Simulation summary

NiAs-type PtSn by r²SCAN -> resistivity at 300 K 7.6 μΩ cm
BaHI (P4/nmm) by PET-OMAD-S (machine-learned potential) -> elastic constant C44 18.87 GPa, Poisson's ratio (Hill average) 0.244, longitudinal speed of sound in a polycrystal 2.977 km/s, transverse speed of sound in a polycrystal 1.732 km/s, elastic Debye temperature 189.4 K